r²SCAN ΔSCF predicts that the O atom (of those within 4 Å) whose 1s level changes most at interstitial H (charge -1) in amorphous ternary oxide containing gallium and zinc in a mole ratio of 1 to 2 (remark: not checked against measurements; a learned potential made the glass; without the cell's charged background, about 0.2 eV higher per unit of positive charge; some sites include a lasting rearrangement of the glass; most sites probably have a lower form) has an average O 1s chemical shift from the mean oxygen binding energy in the defect-free film (8 sites) of -0.13 eV, a lowest O 1s core-level shift among 8 sites, relative to the mean O 1s binding energy of the defect-free film of -0.69 eV and an O 1s chemical shift with respect to the average O 1s binding energy in the defect-free film, highest of 8 sites of 0.12 eV. r²SCAN ΔSCF predicts that an O atom (neighbours Ga at 1.89 Å (which has 4 O), Ga at 1.97 Å (3 O), Zn at 2.15 Å (5 O), Zn at 2.18 Å (4 O); 2.55 Å from the defect) at an O vacancy holding one H (charge -1; as H on metal; the missing O was bonded to 2 Ga and 1 Zn; nearest metals Ga at 1.8 Å, Zn at 2.0 Å, Ga at 2.4 Å, Zn at 2.5 Å and Zn at 3.1 Å) in amorphous InGaZnO_x (In/Ga/Zn molar ratio 1/3/6) (remark: not checked against measurements; a learned potential made the glass; it may ionize in a larger cell; metals trap two of the electrons, and in HSE06 such forms are almost never as stable as charge +1; without the cell's charged background, about 0.2 eV higher per unit of positive charge) has an O 1s core-level binding energy shift relative to the O average in the defect-free film of -0.01 eV. LAK ΔSCF on r²SCAN geometries gives an O atom (neighbours Ga at 1.92 Å (which has 5 O), Zn at 1.95 Å (4 O), Zn at 2.02 Å (4 O), Zn at 2.15 Å (5 O)) in amorphous ternary oxide containing gallium and zinc in a mole ratio of 1 to 5 (defect-free quenched configuration #1) (remark: not checked against measurements; a learned potential made the glass) an O 1s core-level binding energy shift relative to the O average in the defect-free film of 0.12 eV. PBEsol ΔSCF on r²SCAN geometries gives sulfur substituting for oxygen in bixbyite In2O3 (Ia-3, No. 206) (charge 0, atom: O with 4 In at 2.15 to 2.23 Å, 2.9 Å from the defect) (remark: such values missed their lab check) an EB(O 1s) − EB(O 1s, perfect crystal) of -0.19 eV. PBEsol ΔSCF on r²SCAN+rVV10 geometries gives an O atom (in C2H3O; bonded to C, and to Ta of the surface) of reacted acetic acid (split into C2H3O (on Ta) and OH (on Ta)) on clean, distorted cubic TaN(100) surface (areal coverage of 0.65 per square nanometer) (remark: not checked against measurements; the thin slab distorts; the surface is metastable, as it has a lower form; the slab is probably too thin, so it may be 0.4 eV off; other products may be lower) a BE(O 1s) + Φ(adsorbate-free surface) − BE(O 1s, O bonded to C in AcOH gas) of -3.15 eV. r²SCAN ΔSCF on HSE06 geometries predicts that an O atom (bonded to 3 Al at 1.77 to 1.82 Å; 1.4 Å into the amorphous Al2O3 from the interface) in a stack of a-Al2O3 on a-InGaZnO4 (remark: atoms' shifts narrowly missed their lab check; one small model of the interface; the band offset between the layers probably has the wrong sign) has an O 1s core-electron binding energy shift (ΔCEBE), with the a-InGaZnO4 interior average set to zero of 1.30 eV. HSE06 ΔSCF gives an O atom (bonded to 1 H at 0.97 Å, 1 Si at 1.71 Å and 1 Hf at 2.21 Å; bonded to the added H; 0.9 Å into the amorphous SiO2 from the interface) at interstitial H (charge +1; 1.7 Å into the amorphous SiO2 from the interface) in a stack of a-HfO2 on a-SiO2 (remark: atoms' shifts narrowly missed their lab check; one small model of the interface) an O 1s BE shift vs. the same atom without the defect of 3.40 eV. PBEsol ΔSCF on r²SCAN geometries predicts that an O atom (bonded to 2 Hf at 2.11 to 2.36 Å and 3 Ti at 2.12 to 2.38 Å; 1.4 Å outside the electrode's outer plane) in a stack of monoclinic HfO2(001) between TiN(111) electrodes (remark: atoms' shifts narrowly missed their lab check; one small model of the interface; the shift's zero is unsure by a few tenths of an eV) has a ΔEB(O 1s) relative to the m-HfO2(001) average taken 3–5.5 Å from the metal electrode of 0.16 eV, a ΔE_init(O 1s) relative to the mean binding energy 3–5.5 Å from the metal in monoclinic HfO2(001) of 0.73 eV and a screening-induced part of the O 1s BE shift (total minus initial-state) relative to the mean line 3 to 5.5 Å from the metal in monoclinic HfO2(001) of -0.57 eV. PBEsol ΔSCF on HSE06 geometries predicts that an O atom (bonded to 2 Al at 1.69 to 1.72 Å with an angle of 122°; 3.7 Å into the amorphous Al2O3 from the interface) in a stack of Al2O3 on As-terminated GaAs(001) (remark: atoms' shifts narrowly missed their lab check; one small model of the interface) has an O 1s core-electron binding energy shift (ΔCEBE), with the a-Al2O3 interior average set to zero of -1.70 eV, an initial-state (IS) term of the O 1s core-level shift (CLS) with the mean line inside the amorphous Al2O3 taken as zero of -1.58 eV and a final-state (relaxation) component of the O 1s chemical shift referenced to the mean peak position inside the amorphous Al2O3 of -0.12 eV. HSE06 ΔSCF on r²SCAN geometries gives an O atom (of a hydroxyl; neighbours Zn at 1.94 Å (which has 4 O), Zn at 1.95 Å (4 O), In at 2.56 Å (4 O); H at 0.995 Å; 1.0 Å from the defect) at interstitial H (charge -1; as a hydroxyl; nearest metals Zn at 2.4 Å, Zn at 2.4 Å, Zn at 2.4 Å, Zn at 2.9 Å and Zn at 3.0 Å) in amorphous InGaZnO4 (a-InGaZnO4) (remark: a learned potential made the glass; metals trap two of the electrons, and in HSE06 such forms are almost never as stable as charge +1; includes a lasting rearrangement of the glass; without the cell's charged background, about 0.2 eV higher per unit of positive charge) an O 1s core-level binding energy shift relative to the O average in the defect-free film of 0.78 eV. PBEsol ΔSCF on r²SCAN geometries gives an oxygen–boron defect pair (O(i)–B(Ge)) in diamond-cubic Ge (Fd-3m, No. 227) (at the measured lattice, charge -1, atom: O with 1 B at 1.37 Å and 1 Ge at 1.79 Å, part of the defect) (remark: such values missed their lab check; one k-point can split like atoms by about 0.3 eV) an O 1s core-level shift with respect to the oxygen interstitial in the 0 charge state of 0.33 eV. r²SCAN ΔSCF on r²SCAN+rVV10 geometries gives an O atom (in ClMoO2; bonded to Mo) of reacted MoO2Cl2 (split into ClMoO2 (on Hf and O) and Cl (on Hf)) on bare monoclinic HfO2(001) (coverage 0.95 per nm²) (remark: not checked against measurements; the surface is metastable, as it has a lower form; other products may be lower) an O 1s core-level shift (CLS) from the line of O bound to Mo in gas-phase MoO2Cl2 of -2.02 eV, an O 1s initial-state shift vs. Mo-bound O in MoO2Cl2(g) of -0.57 eV and an O 1s final-state shift (screening part only) vs. Mo-bonded O in MoO2Cl2(g) of -1.45 eV.